Simulation summary

| compound | space group | theory | bulk modulus [GPa] |
|---|---|---|---|
| ordered In₀.₆₂₅Ga₀.₃₇₅S | Cm | PET-OMat-S+D3(BJ) (machine-learned potential) | 31 |
| Fe₂Co₅Ni₂Pd₃ | C2/m | PET-OMat-S (machine-learned potential) | 163 |